Computed values

NbMoIr2Co4 (C2) (2 + 2 superlattice) was studied in SevenNet-0 (machine-learned potential), where its bulk modulus equals 206 GPa.
Within AM05, MoFePt2 (P4/mmm) is found to have a net moment of 0.83 μB/atom.
Within N12, PtCoHf2 (No. 11) is found to have a density of states within about 0.4 eV of the Fermi level of 0.706 states/eV per atom.
Zn2SeS (No. 123) ((3+3) SL) was studied in PET-OMAD-S (machine-learned potential), where its volume equals 17.1 Å³/atom.
Within r²SCAN, LiNbO3-type zinc tin trioxide (No. 161) is found to have a hole mass (harmonic mean over directions) of 2.287 m_e.
A sheet of Ga2Mn2Se5 (parallel-stacked bilayer, Se on top of Ga) was studied in PBEsol+SOC, where its work function equals 4.09 eV.
PtPdSi (No. 129) was studied in GGA-PBEsol, where its density of states within about 0.4 eV of the Fermi level equals 0.226 states/eV per atom.
Ag6Cu4ScZr (No. 25) ((1+1) SL) was studied in GGA-PBEsol, where its volume equals 15.8 Å³/atom.